Computed values

intermetallic MoPd3 (Pm-3m, No. 221) was studied in HSE06 hybrid DFT (remark: doubtful: it includes the strain energy of another functional's geometry), where its E_form equals -0.02 eV atom⁻¹.